Simulation summary

tetragonal HfMn4Ta3 [P4/mmm, #123] | r2SCAN | slope of ln(magnetic moment) vs. ln(volume) 19.0 | incompressibility K 226 GPa
Ca2YbAsCl3 [P4/mmm] | r²SCAN+rVV10 | atomic volume 26.3 A^3/atom
La3Cu2Al3 [Cmcm] | r2SCAN | 400–700 nm absorption cross section per volume of a sphere in water in the small-particle limit 16 μm²/μm³ | 700–1350 nm absorption cross section per volume of a sphere in water in the small-particle limit 4.6 μm²/μm³
orthorhombic CsI4PdRb [Pmmm, #47] | r²SCAN+rVV10 | atomic volume 46.5 A^3/atom